Simulation summary

r2SCAN predicts that cation-codoped polar orthorhombic Hf0.5Zr0.5O2 containing In (3.12% of cation sites) and Ta (3.12% of cation sites) (stress-free, Hf15Zr15InTaO64 SQS supercell, one configuration) (remark: not checked against measurements) has a one third of the trace of the optical dielectric tensor of 4.89.
r2SCAN+rVV10 predicts that tetragonal (P42/nmc) Hf0.5Zr0.5O2 with Ce on 12.5% of the cation sites (stress-free, one quasi-random Hf14Zr14Ce4O64 cell) (remark: not checked against measurements) has a one third of the trace of the optical dielectric tensor of 5.22.
r2SCAN+rVV10 predicts that tetragonal (P42/nmc) HfO2 with Mo on 6.25% of the cation sites and compensating vacancies on 3.12% of the cation sites (stress-free, one quasi-random Hf29Mo2O64 cell) (remark: not checked against measurements; the tetragonal cell is distorted, and is tetragonal only on average) has a one third of the trace of the optical dielectric tensor of 4.85.
r2SCAN+rVV10 predicts that t-phase (P42/nmc) Hf0.5Zr0.5O2 with Gd and Ti dopants on 12.5% and 6.25% of the cation sites and compensating vacancies on 3.12% of the O sublattice (stress-free, Hf13Zr13Gd4Ti2O62 SQS supercell, one configuration) (remark: not checked against measurements; the tetragonal cell is distorted, and is tetragonal only on average) has a one third of the trace of the optical dielectric tensor of 4.84.
PBEsol gives germanium-doped ZrO2 in the polar Pca2_1 phase, Ge on 9.38% of cation sites (stress-free, Zr29Ge3O64 SQS supercell, one configuration) (remark: not checked against measurements) a one third of the trace of the optical dielectric tensor of 5.42.
PBEsol gives P42/nmc tetragonal Hf0.5Zr0.5O2 containing 6.25% lutetium and 6.25% tantalum on the metal sites (stress-free, Hf14Zr14Lu2Ta2O64 SQS supercell, one configuration) (remark: not checked against measurements) a one third of the trace of the optical dielectric tensor of 5.37.
PBEsol gives tetragonal P42/nmc ZrO2 co-doped with Sc on 12.5% of cation sites and F on 6.25% of anion sites (stress-free, Zr28Sc4O60F4 SQS supercell, one configuration) (remark: not checked against measurements; the tetragonal cell is distorted, and is tetragonal only on average) a one third of the trace of the optical dielectric tensor of 5.31.
r2SCAN predicts that ZrO2 in the tetragonal P42/nmc structure with Ba replacing 9.38% of the cations, charge-balanced by vacancies on 4.69% of the O sites (stress-free, Zr29Ba3O61 SQS supercell, one configuration) (remark: not checked against measurements; the tetragonal cell is distorted, and is tetragonal only on average) has a one third of the trace of the optical dielectric tensor of 4.93.